Q: What does GGA-PBEsol give for Ir4SiGe3 in Cm (in the unit cell of Co4SiGe3)?
A: The density of states within about 0.2 eV of the Fermi level is 0.343 states/eV per atom.

Q: What does PBE+U give for BaGd2MnO5 in P4/mbm?
A: The largest spin moment on one atom is 6.850 μB.

Q: What does PET-MAD-S 1.6 (machine-learned potential) give for AuAsF4 in Cmmm?
A: The volume is 16.3 Å³/atom.

Q: What does GGA-PBE give for Na8Al3InPb4 in P-6m2?
A: The density of states within about 0.4 eV of the Fermi level is 0.448 states/eV per atom.

Task: estimate the PBE+D3(BJ) result for Rb3Na2Br5 in I4/mmm (pressure: 6 GPa).
Answer: hole mass (harmonic mean over directions) 1.480 m_e

Task: estimate the PET-OMat-S (machine-learned potential) result for Ni7Al2Sn2 in P-6m2.
Answer: elastic constant C44 21.16 GPa

Q: What does PET-OMAD-S (machine-learned potential) give for Si8C7Ge in Pm (-1.5% uniaxial strain along [010])?
A: The volume is 11.3 Å³/atom.

Q: What does GGA-PBEsol give for ZrW5N6 in C2/m?
A: The density is 14.11 g/cm³, the mean distance to the nearest neighbour is 2.085 Å, the lattice constant a is 9.817 Å, the lattice constant b is 4.189 Å, the lattice constant c is 6.359 Å and the β of the conventional cell is 99.82 °.

Q: What does rigid-ion Morse (force field) give for Zr3GeO8 in I-42m (+1% uniaxial strain along [110])?
A: The energy relative to the unstrained cell is 0.642 meV/atom and the uniaxial stress, positive in tension is 1.863 GPa.

Q: What does GGA-PBEsol give for SrTiO3 (strontium titanate) in Pm-3m (in the unit cell of SrHfO3)?
A: The mean distance to the nearest neighbour is 2.218 Å and the mean distance from the Ti site to its 6 nearest neighbours is 2.048 Å.

Task: estimate the GGA-PBEsol result for Pb2SeTe in R-3m (pressure: 2 GPa).
Answer: change in volume -3.689 %

Task: estimate the GGA-PBE result for Mg3Zn4S2Se5 in R3m (+1.12% shear deformation between [1-100] and [0001]).
Answer: electron effective mass 0.15 m_e

Task: estimate the Stillinger-Weber (force field) result for wurtzite cadmium sulfide ((10-10) in-plane biaxial strain of +1%).
Answer: energy relative to the unstrained cell 2.039 meV/atom and mean in-plane stress, positive in tension 1.291 GPa

Q: What does GGA-PBE give for In4GaP3Sb2 in Cm (remark: doubtful: it includes the strain energy of another functional's geometry)?
A: The formation energy is -0.15 eV/atom.

Q: What does GGA-PBEsol give for CrH2 in Fm-3m (remark: not the ground state)?
A: The volume is 5.5 Å³/atom.

Q: What does PBE+U give for CuFeSiO4 in Pnma?
A: The magnetic moment is 0.43 μB/atom.